Calculated properties

Calculations on tetragonal aluminum orthoniobate [P-4m2] (5 GPa) with optB86b-vdW (remark: doubtful) yield a conduction-band effective mass of 0.72 m_0.
Calculations on rhombohedral ordered In0.2Ga0.2Al0.6N [R3m] with GGA-PBE yield a conduction-band effective mass of 0.22 m_0.
With r²SCAN, we obtain for trigonal AsGa4AlN6 [P3m1] (remark: doubtful: the gap is so narrow that the bands may be inverted) a conduction-band effective mass of 1.09 m_0.
With r²SCAN, we obtain for rhombohedral Cs6OCl4 [R-3c] (+2% [0001] uniaxial strain) a conduction-band effective mass of 0.43 m_0.
With optB88-vdW, we obtain for monoclinic ordered Ga0.5Al0.5As0.5P0.5 [Pm] (-1.5% [010] uniaxial strain) a conduction-band effective mass of 0.31 m_0.
With TPSS, we obtain for tetragonal ordered W0.5Mo0.5O3 [P4/n] a conduction-band effective mass of 0.24 m_0.
Calculations on tetragonal ordered Cd0.5Zn0.5Se [P-4m2] with LDA yield a conduction-band effective mass of 0.05 m_0.
With GGA-PBE, we obtain for rhombohedral SnPbSTe [R3m] a conduction-band effective mass of 0.42 m_0.
Calculations on monoclinic ordered LaCl1.5Br1.5 [Pm] (applied [010]–[001] shear of +5.4%) with GGA-PBE (remark: doubtful) yield a conduction-band effective mass of 6.36 m_0.
Calculations on trigonal InGa3Al2As6 [P3m1] (ε_biax = -1% in the (11-20) plane) with r²SCAN yield a conduction-band effective mass of 0.12 m_0.
With PBEsol+U, we obtain for tetragonal Ba3SnTi2O9 [P4/mmm] a conduction-band effective mass of 0.50 m_0.
Calculations on ZrGeSiO6 [P2] with r²SCAN yield a conduction-band effective mass of 0.69 m_0.